First-principles data

At the DFT (r2SCAN) level, Cu3Ag (I4/mmm) shows a density of 9.576 g/cm³, a mean NN distance of 2.633 angstrom, an a-axis length of 3.733 angstrom, a unit-cell parameter c of 7.429 angstrom and an average nearest-neighbor distance at the 8-coordinate Ag site of 2.633 angstrom. According to HSE06+D3(BJ), C6H4S4 (P2_1/c) (external pressure of 3 GPa) has a calculated band gap of 1.81 eV. At the HSE06@PBE level, a sheet of Ga2SeS shows a calculated minimum direct band gap of 3.178 eV. According to v2-sregTM, In4BAs4Sb (R3m) has a N(E) within ~0.2 eV of E_F of 0.064 states/eV per atom. According to HISS, Ag2UF6 (P-62m) has a volume per atom of 14.1 Å³/atom. At the PBEsol+D3(BJ) level, La2AsN (P4/mmm) (+2.4% [110] uniaxial strain) shows a strain-induced change in total energy of 7.234 meV atom⁻¹ and a σ_uniaxial (tensile > 0) of 4.149 GPa. At the DFT-PBEsol level, SrRu2O6 (P-31m) (biaxially strained by +0.75% in the (11-20) plane) shows a strain-induced change in total energy of 0.492 meV atom⁻¹ and a ⟨σ_∥⟩ (tension positive) of 0.901 GPa. At the DFT-PBEsol level, CoNi5 (C2/m) (biaxially strained by +1% in the (001) plane) shows a volume per atom of 10.5 Å³/atom.